First-principles data

r2SCAN gives Ge1 P1 Pd4 (Pnma, #62) a density of 9.99 g/cc, a signed distance to the hull of all other phases (positive above) of 30 meV/atom, an energy of cohesion of 4.43 eV/atom and a DOS at the Fermi level of 0.29 per eV per atom. r2SCAN predicts that Li1 Mn1 N1 (P4/mmm, #123) has a density of 3.78 g/cc, a signed distance to the hull of all other phases (positive above) of 238 meV/atom, an energy of cohesion of 3.56 eV/atom and a DOS at the Fermi level of 0.27 per eV per atom. LDA predicts that Cu5 Pd1 Sb3 (Pmmn, #59) has a density of 9.32 g/cc, a signed distance to the hull of all other phases (positive above) of 54 meV/atom and a DOS at the Fermi level of 0.29 per eV per atom. r²SCAN+rVV10 gives PrBr2Cl (P21/m) a density of 4.89 g/cc and a signed distance to the hull of all other phases (positive above) of -1 meV/atom. r²SCAN+rVV10 gives Ca1 Hf1 S3 (Pnma, #62) a density of 4.85 g/cc, a signed distance to the hull of all other phases (positive above) of 19 meV/atom and an energy of cohesion of 5.69 eV/atom. r2SCAN predicts that Cs1 La3 Sn1 Te3 (R3m, #160) has a density of 5.49 g/cc, a signed distance to the hull of all other phases (positive above) of 45 meV/atom and an energy of cohesion of 4.38 eV/atom. r2SCAN gives MgWN2 (P31) a density of 9.78 g/cc, a signed distance to the hull of all other phases (positive above) of 213 meV/atom and an energy of cohesion of 5.68 eV/atom. LDA predicts that Al1 Au1 (Pnma, #62) has a density of 11.18 g/cc, a signed distance to the hull of all other phases (positive above) of -18 meV/atom and a DOS at the Fermi level of 0.23 per eV per atom. In experiments on Al1 Au1 (distorted MnP (B31) type, P21/m), the density is 11 g/cm³ (X-ray density, Guinier X-ray diffraction). r²SCAN+rVV10 predicts that Cs3 Nb1 S3 Te1 (Pm, #6) has a density of 3.90 g/cc, a signed distance to the hull of all other phases (positive above) of 20 meV/atom and an energy of cohesion of 3.99 eV/atom. PBEsol gives Ge1 Ir2 Zn1 (Fm-3m, #225) a density of 15.87 g/cc, a signed distance to the hull of all other phases (positive above) of 65 meV/atom and a DOS at the Fermi level of 0.33 per eV per atom. r²SCAN+U predicts that O16 Ti3 V5 (Cm, #8) has a density of 4.14 g/cc and a signed distance to the hull of all other phases (positive above) of 124 meV/atom. r²SCAN+rVV10 predicts that Mg2HgZn2Se5 (I-4m2) has a density of 5.13 g/cc, a signed distance to the hull of all other phases (positive above) of 27 meV/atom and an energy of cohesion of 3.06 eV/atom. PBEsol predicts that K1 O4 S1 Tl1 (Pnma, #62) has a density of 4.99 g/cc and a signed distance to the hull of all other phases (positive above) of -5 meV/atom. r2SCAN gives Ba2 Ga1 O6 Ta1 (P6₃mc, #186) a density of 7.67 g/cc, a signed distance to the hull of all other phases (positive above) of 15 meV/atom and an energy of cohesion of 6.19 eV/atom. r2SCAN predicts that LaIr2 (Fd-3m) has a density of 15.22 g/cc, a signed distance to the hull of all other phases (positive above) of -116 meV/atom, an energy of cohesion of 6.84 eV/atom and a DOS at the Fermi level of 0.31 per eV per atom. PBEsol gives Ru3 Ta1 (Pm-3m, #221) a density of 14.04 g/cc, a signed distance to the hull of all other phases (positive above) of 39 meV/atom and a DOS at the Fermi level of 1.06 per eV per atom. r2SCAN gives Na3 O4 Pt1 (I4/m, #87) a density of 5.12 g/cc and an energy of cohesion of 3.71 eV/atom. r²SCAN+rVV10 gives As1 Te3 (R-3, #148) a density of 6.59 g/cc, a signed distance to the hull of all other phases (positive above) of 142 meV/atom, an energy of cohesion of 2.51 eV/atom and a DOS at the Fermi level of 0.58 per eV per atom. r2SCAN gives KNaTa2O6 (Fm-3m) a density of 6.91 g/cc, a signed distance to the hull of all other phases (positive above) of 14 meV/atom and an energy of cohesion of 6.39 eV/atom. r2SCAN predicts that Eu1 O16 W1 Zr6 (I-4m2, #119) has a density of 6.89 g/cc, a signed distance to the hull of all other phases (positive above) of 91 meV/atom and an energy of cohesion of 7.16 eV/atom. r2SCAN gives La2 O4 Si1 Te1 (Pbcm, #57) a density of 6.12 g/cc, a signed distance to the hull of all other phases (positive above) of -30 meV/atom and an energy of cohesion of 6.51 eV/atom. r2SCAN gives Hf2 O1 Zr1 (Cc, #9) a density of 11.06 g/cc, a signed distance to the hull of all other phases (positive above) of 6 meV/atom, an energy of cohesion of 6.79 eV/atom and a DOS at the Fermi level of 0.27 per eV per atom. r2SCAN predicts that Cl1 La4 P1 S10 Sc4 (P1, #1) has a density of 4.03 g/cc, a signed distance to the hull of all other phases (positive above) of 54 meV/atom and an energy of cohesion of 5.61 eV/atom. r2SCAN gives Ag2 Mo1 O4 (Fddd, #70) a density of 5.79 g/cc, a signed distance to the hull of all other phases (positive above) of 17 meV/atom and an energy of cohesion of 4.54 eV/atom. Experiment gives Ag2 Mo1 O4 (Fd-3m) a density of 6.18 g/cm³.